Computed values

Compound & Symmetry & Case & Functional & Remark & Result \\
\hline
CoMoIrRh & Pmmm & - & PET-OMat-S (machine-learned potential) & - & energy of formation -0.1 eV/atom \\
Ga3Al3N5P & Pmm2 & -0.5% uniaxial strain along [010] & r²SCAN & - & lattice constant a 3.268 Å; lattice constant b 3.258 Å; lattice constant c 13.69 Å; density 4.455 g/cm³; mean distance to the nearest neighbour 1.962 Å; shortest distance from Ga to its first shell of neighbours 1.964 Å \\
ZrAu$_2$Al & P6$_3$/mmc & under biaxial strain of -0.8% in the (0001) plane & EAM (force field) & - & energy relative to the unstrained cell 1.039 meV/atom; mean in-plane stress, positive in tension -1.022 GPa \\
Co$_3$Ni$_2$Cu$_2$ & R3m & - & MS-B86bl & doubtful: it includes the strain energy of another functional's geometry & energy of formation 0.0 eV/atom \\
Hf$_2$CrMn & Fm-3m & - & r2SCAN+SOC & - & density of states within about 0.2 eV of the Fermi level 0.587 states/eV per atom; largest spin moment on one atom 2.877 μB; largest orbital moment on one atom, in size 0.089 μB \\
Pb$_4$CdS$_5$ & I4/mmm & - & r²SCAN & - & mean electron mass 0.26 m_e \\
beta-germanium nitride & - & under biaxial strain of +1% in the (11-20) plane & r²SCAN & - & volume 13 Å³/atom \\
Pb3S2Te & P-3m1 & P3m1 order with 33% unlike pairs & HSE & - & energy relative to the P-3m1 order with 33% unlike pairs 0.140 meV/atom \\